| Formula | Case | Theory | Remark | Smallest-magnitude principal component of the indium-115 hyperfine interaction [MHz] | ¹¹⁵In A-tensor principal component (middle in magnitude) [MHz] | Largest-magnitude principal component of the indium-115 hyperfine interaction [MHz] |
|---|---|---|---|---|---|---|
| bixbyite In2O3 | Os at the In position, charge +3, spin 1, on the In site with 6 O at a mean 2.19 Å, about C2 symmetry, nucleus: In with 6 O at 2.08 to 2.43 Å, 3.43 Å from the atom with the most spin, mean of 2 alike | HSE06 | the isotropic part lacks core polarization | 25.5 | 25.9 | 30.3 |